According to HSE12, the (10-11) facet of Fe3Ga2 [R-3m] (thickness t = 6.7 Å) has a theoretical electronic band gap of 0.00 eV.